DFT results

compound & space group & method & remark & energy of mixing from BiYO3 and BiLuO3 in the P3m1 structure [meV/atom] \\
\hline
Bi$_3$YLu$_2$O$_9$ & P31m & SevenNet-0 (machine-learned potential) & doubtful: the cell and its end members may not have kept one structure & 0.350 \\